Simulation summary

We ran r2SCAN on HSE06 geometries on S on N's site next to Ti on Al's site in wurtzite AlN (space group P63mc) (charge +1, spin 1/2, about Cs symmetry, nucleus: N with 3 Al at 1.88 to 1.91 Å and 1 Ti at 1.91 Å, 1.91 Å from the atom with the most spin) and found that its ¹⁴N quadrupole coupling constant e²qQ/h is -1.15 MHz and its site spin magnetisation (Voronoi-cell integration) is -0.014 electrons.

When the aluminum–fluorine complex (Al_{Ga}–F_{N}) in gallium mononitride (charge +1, spin 1/2, about Cs symmetry, nucleus: N with 4 Ga at 1.94 to 1.95 Å, 1.94 Å from the atom with the most spin, mean of 2 alike) is calculated with PBEsol on HSE06 geometries (remark: this charge is never the stable one; the sign means little, as η is near 1), the ¹⁴N quadrupole coupling constant e²qQ/h is 0.26 MHz.